Simulation summary

crystal	space group	case	method	remark	surface energy σ [J m⁻²]
Ba2IrPdIn4	Amm2	(010) surface, 9.0 Å film	r²SCAN+D3(BJ)-ATM	doubtful: it includes the strain energy of another functional's geometry	0.98
CaAs2	Pnma	(001) surface, 10.4 Å film	mBEEF	doubtful: it includes the strain energy of another functional's geometry	0.66
cubic Ca1 In1 Pd1 Pt1 (110)	F-43m	4.7 Å film	r²SCAN+SOC	-	0.60
β-SrHN (010)	-	3.9 Å film	PET-MAD-S 1.6 (machine-learned potential)	-	0.66
orthorhombic B4 Mg1 (001)	Pnma	14.8 Å film	TPSS	doubtful: it includes the strain energy of another functional's geometry	2.28
monoclinic Al1 Au1 S2 (010)	P2/c	3.5 Å film	HSE03	doubtful: it includes the strain energy of another functional's geometry	0.05
tetragonal ordered Hf0.5Zr0.5NbSn (100)	I4mm	6.0 Å film	r²SCAN+SOC	doubtful: it includes the strain energy of another functional's geometry	2.04
tetragonal Co1 Ni2 Pd1 (100)	I-4m2	8.9 Å film	GGA-PBEsol	-	2.43
rhombohedral Ac1 Se2 Tl1 (11-20)	R-3m	4.5 Å film	sX-LDA	doubtful: it includes the strain energy of another functional's geometry	0.52
orthorhombic Al1 La2 Si1 (010)	Amm2	6.7 Å film	r²SCAN+SOC	-	1.19
Nb5Pd4As4	I4/m	(110) surface, 14.8 Å film	vdW-DF2	doubtful: it includes the strain energy of another functional's geometry	0.99
orthorhombic Mo1 Ta3 (010)	Immm	4.6 Å film	GGA-PBEsol	-	2.76
tetragonal Ba1 Cu1 Mg1 (100)	P4/nmm	10.8 Å film	LDA	doubtful: it includes the strain energy of another functional's geometry	0.76
V6Au	R-3	(10-10) surface, 16.1 Å film	GGA-PBEsol	-	2.56
LaAlSi2	P-3m1	(11-20) surface, 4.2 Å film	r²SCAN+SOC	doubtful: it includes the strain energy of another functional's geometry	1.02
orthorhombic Al1 Ca1 Pt1 (100)	Pnma	3.5 Å film	PET-OMat-S (machine-learned potential)	-	1.04